1. aluminum nitride, Zr substituting for Al complexed with S substituting for N (ZrAl–SN), charge 0, spin 1, about C3v symmetry, nucleus: N with 4 Al at 1.92 to 1.96 Å and 1 Zr at 2.46 Å, 2.46 Å from the atom with the most spin: r2SCAN on HSE06 geometries (remark: in a test radical the isotropic part was over 25% off the all-electron value) a_iso(¹⁴N) 0.19 MHz, ¹⁴N anisotropic hyperfine constant b (A∥ = a + 2b) -0.63 MHz